rhombohedral yttrium oxyfluoride (01-12) covered by monoclinic bismuth disulfide (10-1); r²SCAN+rVV10; work of separation W$_{sep}$ 0.498 J/m2; shortest interatomic distance across the interface 2.22 Å; dipole potential step across the interface 1.00 eV
P63/mmc Mg(10-11) on Fddd BaAu2P4(011); r²SCAN+rVV10; shortest interatomic distance across the interface 2.55 Å; dipole potential step across the interface -0.792 eV
cubic beryllium selenide (110) covered by bixbyite lutetium oxide (110); r²SCAN+rVV10; work of separation W$_{sep}$ 1.92 J/m2; shortest interatomic distance across the interface 1.54 Å; dipole potential step across the interface -3.00 eV
rhombohedral Ti$_{5}$Al$_{2}$C$_{3}$ (0001) deposited on cubic cadmium telluride (110); r²SCAN+rVV10 with HSE06 band edges (remark: this method failed a lab check: a barrier's change between two metals on one substrate); n-type Schottky barrier height -0.0934 eV; p-type Schottky barrier height 1.38 eV
low-BaSi$_{2}$O$_{5}$ (100) covered by hexagonal titanium (0001); r²SCAN+rVV10; shortest interatomic distance across the interface 2.05 Å; dipole potential step across the interface 4.19 eV
orthorhombic AlInN$_{2}$ (010) [wurtzite (10-10)] covered by hexagonal potassium phosphide (0001), fit 2; r²SCAN+rVV10; work of separation W$_{sep}$ 1.01 J/m2; shortest interatomic distance across the interface 2.62 Å; dipole potential step across the interface -2.11 eV
tetragonal ZrCuSiP in P4/nmm; r²SCAN; net magnetic moment μ 0.00 Bohr magnetons per atom
P63mc InN(0001)B on Fd-3m ZnAl2S4(111), fit 2; r²SCAN+rVV10; work of separation W$_{sep}$ 2.17 J/m2; shortest interatomic distance across the interface 1.96 Å; dipole potential step across the interface -0.345 eV